Compound, Space group, Method, Remark, Result
tetragonal SrPd₂O₄, I4₁/a, r²SCAN, -, net spin moment 0.29 μ_B/atom
orthorhombic Zr₇Mn₂Te₂, Imm2, r²SCAN, -, net spin moment 0.00 μ_B/atom
KNaVF6, P4/nmm, r²SCAN, -, cell volume per atom 15.6 Å3/atom
LiSrNiF6, Cc, r²SCAN+U, the magnetic order is undecided, maximum on-site magnetic moment 0.90 μ_B; magnetization 0.10 T; E(lowest non-FM order) − E(FM) 0.0 meV per magnetic atom